Simulation summary

## SrMgPdAg (R3m, No. 160), substitutional Ni impurity at the Pd site, substituted fraction x = 1/8
r2SCAN results
substitution energy: 1.49 eV

## V2RhGa (I4/mmm, No. 139), substitutional In impurity at the Ga site, substituted fraction x = 1/8
HSE06 results
substitution energy: 1.45 eV

## CaNi5Al7 (C2, No. 5), substitutional Si impurity at the Al site (next to 6 Al and 4 Ni), substituted fraction x = 1/14
PBEsol results
substitution energy: -0.28 eV

## ilmenite nickel titanate (R-3, No. 148), substitutional W impurity at the Ti site, substituted fraction x = 1/8
TM results
remark: not the ground state; doubtful: it includes the strain energy of another functional's geometry
substitution energy: 4.17 eV

## PbSnTe2 (Amm2, No. 38), substitutional Al impurity at the Sn site, substituted fraction x = 1/6
LDA results
remark: doubtful: it includes the strain energy of another functional's geometry
substitution energy: 0.30 eV

## Ti2Ge (I4/mmm), Pb substituting for Ge, 1 in 10
r2SCAN results
substitution energy: 1.85 eV

## Ta6CrRu (I4/mmm, No. 139), substitutional Fe impurity at the Ru site, substituted fraction x = 1/4
PBEsol results
substitution energy: 0.84 eV

## GaAl3B2P6 (C2, No. 5), substitutional Si impurity at the P site (next to 2 Al and 2 B), substituted fraction x = 1/18
HSE06 results
remark: doubtful: it includes the strain energy of another functional's geometry
substitution energy: 1.88 eV

## Al4Zr2C5 (R-3m, No. 166), substitutional Bi impurity at the Zr site, substituted fraction x = 1/6
SCAN results
remark: doubtful: it includes the strain energy of another functional's geometry
substitution energy: 7.62 eV

## TaCo2Al (Fm-3m, No. 225), substitutional Cu impurity at the Al site, substituted fraction x = 1/8
PBEsol results
substitution energy: 1.22 eV

## Au13Ag3 (Amm2), Cu substituting for Ag (next to 2 Ag and 10 Au), 1 in 6
optB88-vdW results
remark: doubtful: it includes the strain energy of another functional's geometry
substitution energy: 0.20 eV

## Ga3Se2S (P3m1, No. 156), substitutional P impurity at the Se site (site 4 of 4), substituted fraction x = 1/12
LDA results
remark: doubtful: it includes the strain energy of another functional's geometry
substitution energy: 1.52 eV

## In2GaSe3 (C2/m, No. 12), substitutional Pb impurity at the Ga site, substituted fraction x = 1/6
rVV10 results
substitution energy: 0.81 eV

## AgBi2S3F (P21/m, No. 11), substitutional P impurity at the S site (6-fold site), substituted fraction x = 1/12
MACE-MPA-0+D3(BJ) (machine-learned potential) results
substitution energy: 1.36 eV

## Cu3Sn (P63/mmc, No. 194), substitutional Pb impurity at the Cu site, substituted fraction x = 1/18
r²SCAN+SOC results
remark: doubtful: it includes the strain energy of another functional's geometry
substitution energy: 2.25 eV

## Co2AlSi2 (P-3m1), Sc substituting for Al, 1 in 9
HSE06 results
remark: doubtful: it includes the strain energy of another functional's geometry
substitution energy: 0.57 eV

## ZrTa2SiC4 (P3m1), Hf substituting for Zr, 1 in 4
r²SCAN+SOC results
substitution energy: -0.11 eV

## La6Ru2Zn (C2/m, No. 12), substitutional Al impurity at the Zn site, substituted fraction x = 1/4
HSE06 results
remark: doubtful: it includes the strain energy of another functional's geometry
substitution energy: -0.11 eV

## Mg2LaPt2 (I4/mmm, No. 139), substitutional Au impurity at the Pt site, substituted fraction x = 1/10
r2SCAN results
substitution energy: 0.67 eV

## In2GeSiO7 (Cm, No. 8), substitutional Ti impurity at the In site, substituted fraction x = 1/6
HSE06 results
remark: doubtful: it includes the strain energy of another functional's geometry
substitution energy: -3.52 eV

## Rh4Zn3Sb (I4/mmm), Si substituting for Sb, 1 in 4
PBEsol results
substitution energy: -1.20 eV

## Mg2SnSiP4 (I-4, No. 82), substitutional Ge impurity at the Sn site, substituted fraction x = 1/8
HSE06 results
substitution energy: 0.07 eV

## TiPdPb (F-43m, No. 216), substitutional Sb impurity at the Pb site, substituted fraction x = 1/8
PET-OMat-S (machine-learned potential) results
substitution energy: -0.92 eV

## Ga7P3As4 (Imm2, No. 44), substitutional Ge impurity at the Ga site (site 4 of 7), substituted fraction x = 1/14
mBEEF results
remark: doubtful: it includes the strain energy of another functional's geometry
substitution energy: 1.87 eV